Computed values

At the DFT (r2SCAN) level, an O atom (bonded to 1 In and 2 Ga; 2.69 Å from the defect) at an O vacancy holding one H (charge +1; as H on metal; the missing O was bonded to 2 In and 1 Zn; nearest metals Zn at 2.1 Å, In at 2.1 Å, In at 2.1 Å, Ga at 3.0 Å and Zn at 3.5 Å) in melt-quenched amorphous InGaZnO4 (quench rate 3 K/ps) (remark: not checked against measurements; a learned potential made the glass; without the cell's charged background, about 0.2 eV higher per unit of positive charge; with the core hole its sign may differ) shows an initial-state O 1s core-level binding energy shift relative to the O average in the defect-free film of -0.06 eV and a defect-induced initial-state shift in the O 1s binding energy of the same atom of 0.02 eV.
According to DFT (r2SCAN), an O atom (bonded to 3 In; 3.56 Å from the defect) at an O vacancy holding one H (charge -1; as H on metal; the missing O was bonded to 2 In and 2 Zn; nearest metals Zn at 1.5 Å, In at 2.1 Å, In at 2.2 Å, Zn at 2.4 Å and In at 3.4 Å) in amorphous In-Ga-Zn oxide (In:Ga:Zn = 2:1:1) (remark: not checked against measurements; a learned potential made the glass; it may ionize in a larger cell; metals trap two of the electrons, and in HSE06 such forms are almost never as stable as charge +1; without the cell's charged background, about 0.2 eV higher per unit of positive charge; with the core hole its sign may differ) has an initial-state O 1s core-level binding energy shift relative to the O average in the defect-free film of -0.29 eV and a defect-induced initial-state shift in the O 1s binding energy of the same atom of 0.14 eV.
According to DFT (r2SCAN), an O atom (neighbours Ga at 1.86 Å (which has 4 O), Ga at 1.90 Å (4 O), Ga at 1.92 Å (4 O); 2.61 Å from the defect) at an O vacancy (charge 0; the missing O was bonded to 2 In and 1 Ga; nearest metals In at 1.6 Å, In at 1.8 Å, Ga at 2.2 Å, Ga at 3.6 Å and Ga at 3.7 Å) in amorphous ternary oxide containing indium and gallium in a mole ratio of 1 to 1 (remark: not checked against measurements; a learned potential made the glass; with the core hole its sign may differ) has an initial-state O 1s core-level binding energy shift relative to the O average in the defect-free film of 1.01 eV and a defect-induced initial-state shift in the O 1s binding energy of the same atom of 0.55 eV.
At the DFT (r2SCAN) level, an O atom (bonded to 1 In and 2 Ga; 3.30 Å from the defect) at an O vacancy holding one H (charge +1; as H on metal; the missing O was bonded to 2 In, 1 Ga and 1 Zn; nearest metals Ga at 1.7 Å, In at 2.1 Å, In at 2.6 Å, Zn at 2.6 Å and Ga at 3.7 Å) in amorphous In-Ga-Zn oxide (In:Ga:Zn = 1:3:2) (remark: not checked against measurements; a learned potential made the glass; without the cell's charged background, about 0.2 eV higher per unit of positive charge; with the core hole its sign may differ) shows an initial-state O 1s core-level binding energy shift relative to the O average in the defect-free film of -0.25 eV and a defect-induced initial-state shift in the O 1s binding energy of the same atom of 0.08 eV.